Task: estimate the DFT (r2SCAN) result for the (011) facet of CaYMg$_6$ intermetallic in Amm2, orthorhombic.
Answer: adsorption energy of the undissociated H$_2$ molecule with the r²SCAN meta-GGA -0.19 eV

Q: What does DFT (r2SCAN) give for the (001) surface of CsCr5S8 in C2/m?
A: The adsorption energy of the undissociated H$_2$ molecule with the r²SCAN meta-GGA is -0.09 eV.

Q: What does DFT (r2SCAN) give for the (100) surface of Ni2GaO4 in Fd-3m?
A: The adsorption energy of the undissociated H$_2$ molecule with the r²SCAN meta-GGA is -0.11 eV.

Q: What does DFT (r2SCAN) give for the (103) surface of La2O2Te in I4/mmm?
A: The adsorption energy of the undissociated H$_2$ molecule with the r²SCAN meta-GGA is -0.09 eV.

Q: What does DFT (r2SCAN) give for the (31$\bar{2}$) facet of S$_4$Sc$_4$Se in C2/m, monoclinic?
A: The adsorption energy of the undissociated H$_2$ molecule with the r²SCAN meta-GGA is -0.19 eV.

Q: What does DFT (r2SCAN) give for the (10$\bar{1}$7) facet of hafnium tantalum carbide Hf$_2$Ta$_2$C$_3$ in R$\bar{3}$m, rhombohedral?
A: The adsorption energy of the undissociated H$_2$ molecule with the r²SCAN meta-GGA is -0.24 eV.

Task: estimate the DFT (r2SCAN) result for the (100) surface of rock-salt LaS in Fm-3m.
Answer: adsorption energy of the undissociated H$_2$ molecule with the r²SCAN meta-GGA -0.10 eV

Task: estimate the DFT (r2SCAN) result for the (001) facet of scandium nickel silicide Sc$_2$NiSi$_3$ in P2$_1$/m, monoclinic.
Answer: adsorption energy of the undissociated H$_2$ molecule with the r²SCAN meta-GGA -0.17 eV

Q: What does DFT (r2SCAN) give for the (010) facet of La$_4$N$_3$O in Cmmm, orthorhombic?
A: The adsorption energy of the undissociated H$_2$ molecule with the r²SCAN meta-GGA is -0.06 eV.

Task: estimate the DFT (r2SCAN) result for the (10$\bar{1}$0) facet of titanium tin nitride Ti$_2$SnN in P6$_3$/mmc, hexagonal.
Answer: adsorption energy of the undissociated H$_2$ molecule with the r²SCAN meta-GGA -0.25 eV

Q: What does DFT (r2SCAN) give for the (100) surface of Cu2RhO5 in C2/c?
A: The adsorption energy of the undissociated H$_2$ molecule with the r²SCAN meta-GGA is -0.09 eV.

Q: What does DFT (r2SCAN) give for the (001) surface of Gd2BiO2 in I4/mmm?
A: The adsorption energy of the undissociated H$_2$ molecule with the r²SCAN meta-GGA is -0.16 eV.

Q: What does DFT (r2SCAN) give for the (001) facet of C$_3$Hf$_8$N$_4$ in C2/m, monoclinic?
A: The adsorption energy of the undissociated H$_2$ molecule with the r²SCAN meta-GGA is -0.19 eV.

Task: estimate the DFT (r2SCAN) result for the (1110) surface of MgHg4Te5 in I-4m2.
Answer: adsorption energy of the undissociated H$_2$ molecule with the r²SCAN meta-GGA -0.08 eV

Task: estimate the DFT (r2SCAN) result for the (101) surface of Ca2Cu2HfS5 in C2/m.
Answer: adsorption energy of the undissociated H$_2$ molecule with the r²SCAN meta-GGA -0.22 eV

Task: estimate the DFT (r2SCAN) result for the (010) surface of Sc4Sb3Se in Cmmm.
Answer: adsorption energy of the undissociated H$_2$ molecule with the r²SCAN meta-GGA -0.18 eV

Q: What does DFT (r2SCAN) give for the (001) facet of lithium nickel hydride Li$_2$Ni$_2$H$_5$ in P4/mmm, tetragonal?
A: The adsorption energy of the undissociated H$_2$ molecule with the r²SCAN meta-GGA is -0.40 eV.

Task: estimate the DFT (r2SCAN) result for the (201) facet of lanthanum tin oxide LaSnO in P4/nmm, tetragonal.
Answer: adsorption energy of the undissociated H$_2$ molecule with the r²SCAN meta-GGA -0.06 eV

Q: What does DFT (r2SCAN) give for the (010) facet of aluminum iridium oxide AlIrO$_4$ in Cmmm, orthorhombic?
A: The adsorption energy of the undissociated H$_2$ molecule with the r²SCAN meta-GGA is -0.12 eV.

Task: estimate the DFT (r2SCAN) result for the (10-10) surface of Sc5MgIn3 in P63/mcm.
Answer: adsorption energy of the undissociated H$_2$ molecule with the r²SCAN meta-GGA -0.24 eV

Task: estimate the DFT (r2SCAN) result for the (010) surface of Ti2ZnN in Cmcm.
Answer: adsorption energy of the undissociated H$_2$ molecule with the r²SCAN meta-GGA -0.22 eV

Q: What does DFT (r2SCAN) give for the (10-10) surface of Fe3GaSi2 in P6/mmm?
A: The adsorption energy of the undissociated H$_2$ molecule with the r²SCAN meta-GGA is -0.54 eV.

Q: What does DFT (r2SCAN) give for the (011) facet of beta-dialuminium titanium pentaoxide?
A: The adsorption energy of the undissociated H$_2$ molecule with the r²SCAN meta-GGA is -0.07 eV.

Q: What does DFT (r2SCAN) give for the (010) facet of Cd$_3$SSe$_2$ in Cc, monoclinic?
A: The adsorption energy of the undissociated H$_2$ molecule with the r²SCAN meta-GGA is -0.06 eV.

Task: estimate the DFT (r2SCAN) result for the (100) facet of Zr$_4$Cu$_2$In$_5$ intermetallic in C2/m, monoclinic.
Answer: adsorption energy of the undissociated H$_2$ molecule with the r²SCAN meta-GGA -0.17 eV

Q: What does DFT (r2SCAN) give for the (111) facet of LaIn$_3$ intermetallic in Pm$\bar{3}$m, cubic?
A: The adsorption energy of the undissociated H$_2$ molecule with the r²SCAN meta-GGA is -0.17 eV.

Q: What does DFT (r2SCAN) give for the (112) facet of BaAgTl$_3$ intermetallic in I4mm, tetragonal?
A: The adsorption energy of the undissociated H$_2$ molecule with the r²SCAN meta-GGA is -0.08 eV.

Task: estimate the DFT (r2SCAN) result for the (11$\bar{2}$0) facet of Hf$_6$CoGa$_2$ intermetallic in P$\bar{6}$2m, hexagonal.
Answer: adsorption energy of the undissociated H$_2$ molecule with the r²SCAN meta-GGA -0.42 eV

Task: estimate the DFT (r2SCAN) result for the (010) facet of Dy$_3$Sb$_2$Se in Immm, orthorhombic.
Answer: adsorption energy of the undissociated H$_2$ molecule with the r²SCAN meta-GGA -0.21 eV

Task: estimate the DFT (r2SCAN) result for the (101) facet of dithorium trisulfide in Pnma, orthorhombic.
Answer: adsorption energy of the undissociated H$_2$ molecule with the r²SCAN meta-GGA -0.21 eV

Q: What does DFT (r2SCAN) give for the (121) surface of CeVO3 in Pnma?
A: The adsorption energy of the undissociated H$_2$ molecule with the r²SCAN meta-GGA is -0.21 eV.

Task: estimate the DFT (r2SCAN) result for the (100) surface of Cu2IrO5 in C2/c.
Answer: adsorption energy of the undissociated H$_2$ molecule with the r²SCAN meta-GGA -0.09 eV